Formula	Symmetry	System	Functional	Remark	Result	experiment
GaIn2AsPSb	Cm	-	r²SCAN	-	average volume per atom 27.5 A^3/atom	-
YNaSTe	R3m	-	GGA-PBEsol	-	average volume per atom 26.9 A^3/atom	-
Gd2B	R-3m	-	GGA-PBEsol	-	density of electronic states g(E) within roughly 0.2 eV on either side of the Fermi level 1.564 states/eV per atom; average Fermi velocity 1.638 10⁵ m/s; spin polarization near the Fermi level -3.75 %; maximum local spin moment 7.004 μB	-
hcp Pd	P63/mmc	-	MS2	-	density of electronic states g(E) within roughly 0.2 eV on either side of the Fermi level 1.978 states/eV per atom; average Fermi velocity 2.955 10⁵ m/s	-
B2AsN	P-4m2	+1% biaxial strain in the (001) plane	GFN1-xTB (tight binding)	-	average volume per atom 9.7 A^3/atom	-
KAg2YCl6	R-3	-	PET-MAD-S 1.6 (machine-learned potential)	-	bulk modulus B 17 GPa	-
potassium vanadium manganese fluoride (K2VMnF6)	Fm-3m	-	HLE16	-	magnetic moment 0.20 μB/atom	-
WMoN	P4/nmm	-	HSE06	-	density of electronic states g(E) within roughly 0.2 eV on either side of the Fermi level 0.302 states/eV per atom	-
ordered In0.5Al0.5P0.5Sb0.5	Pmm2	on the lattice of InGaPSb	HSE06	without LO-TO splitting	highest-frequency Γ mode without LO–TO splitting 387 cm-1	-
RhPt2Zn intermetallic	Cmmm	-4.5% biaxial strain in the (001) plane	PET-OMat-S (machine-learned potential)	-	elastic strain energy 71.40 meV/atom; mean in-plane stress (negative in compression) -16.80 GPa	-
yttrium scandium nitride (Y5ScN4)	C2/m	-	GGA-PBEsol	-	average volume per atom 17.2 A^3/atom	-
In4Cu2SbPSe4	C222	-	GGA-PBEsol	-	G_Hill 22.52 GPa; isotropic Young's modulus in the Voigt–Reuss–Hill (VRH) scheme 59.89 GPa; Poisson's ratio (Voigt–Reuss–Hill average) 0.330; longitudinal wave speed cL in a polycrystal 3.969 km s⁻¹; speed of sound (shear waves, polycrystal) 1.999 km s⁻¹; Debye characteristic temperature from elastic data 225.5 K	-
SrCo2Sn2 intermetallic	I4/mmm	-	LDA	-	average volume per atom 19.9 A^3/atom	-
barium copper oxide (BaCu2O2)	I4_1/amd	-	PET-OMAD-S (machine-learned potential)	-	G_Hill 20.07 GPa; isotropic Young's modulus in the Voigt–Reuss–Hill (VRH) scheme 55.25 GPa; C11 107.2 GPa; C12 41.61 GPa; C13 56.74 GPa; C33 168.5 GPa	-
In4AlN5	I-4m2	-	GGA-PBEsol	-	lowest optical-branch frequency at the BZ center (negative for an imaginary mode) 81.89 cm-1; orientation-averaged phonon thermal conductivity at room temperature 59.83 W/m·K; κ_lat ⊥ c at room temperature 69.84 W/m·K; average lattice thermal conductivity of the isotopically pure crystal at room temperature 60.27 W/m·K	-
Mo2SnPbO8	P21	-	PET-OMAD-S (machine-learned potential)	-	average volume per atom 16.3 A^3/atom	-
Pt10CuNi intermetallic	Imm2	-	LDA	doubtful: it includes the strain energy of another functional's geometry	ΔE_mix vs. P-62m Pt5Ni and P-62m Pt5Cu 0.514 meV/atom	-
sodium lutetium ruthenium hydride (NaLuRuH6)	F-43m	+4.5% shear strain between [110] and [001]	r²SCAN	without LO-TO splitting	highest-frequency Γ mode without LO–TO splitting 1918 cm-1	-
ordered Mg0.4Cd0.6S0.2Se0.8	R3m	-1.5% biaxial strain in the (0001) plane	GGA-PBEsol	doubtful	mean high-frequency relative permittivity 6.214; static refractive index n(0) averaged over directions 2.493	-
Si2CN4	Aea2	-1% biaxial strain in the (001) plane	SCAN0	-	theoretical band-gap energy 6.91 eV	-
Ge4SnC3	P3m1	-	OFR2	-	average volume per atom 15.7 A^3/atom	-
CrB-type YSi	-	-0.8% uniaxial strain along [100]	GGA-PBEsol	-	average volume per atom 21.0 A^3/atom	-
zirconium chromium nitride (ZrCrN)	P4/nmm	-	HISS	-	lowest optical-branch frequency at the BZ center (negative for an imaginary mode) 102.1 cm-1	-
copper bismuth oxide (CuBiO2)	C2/m	-	PBEsol+U	-	average volume per atom 16.8 A^3/atom	-
ordered Mg0.25Cd0.5Zn0.25Se	P-42m	-	GGA-PBEsol	doubtful	εs 9.8	-
ordered TiSi0.25Ge0.75	Cm	-	r²SCAN	-	heat of formation -0.67 eV/atom	-
strontium gallium tin silicide (Sr3Ga2SnSi)	Imm2	-	r²SCAN+SOC	-	heat of formation -0.64 eV/atom	-
BaRhCoP2	I-4m2	-	GGA-PBEsol	-	density of electronic states g(E) within roughly 0.2 eV on either side of the Fermi level 0.795 states/eV per atom; G_Hill 53.58 GPa; isotropic Young's modulus in the Voigt–Reuss–Hill (VRH) scheme 135.3 GPa; C11 177.2 GPa; C12 61.09 GPa; C13 64.63 GPa	-
V2AlZn5 intermetallic	C222	-	BLYP	doubtful: it includes the strain energy of another functional's geometry	heat of formation 0.07 eV/atom	-
francium silver gold sulfide (Fr4AgAu3S4)	C2/m	-	r²SCAN	-	electron band mass 0.38 mₑ	-
InSc4SiC2	P-6m2	-	r²SCAN+SOC	-	average volume per atom 17.5 A^3/atom	-
SiC	Cmmm	at 9 GPa	HSEsol	-	theoretical band-gap energy 0.00 eV	SiC (α, P63mc) at ambient pressure: band gap = 3.03 eV (0 K, indirect)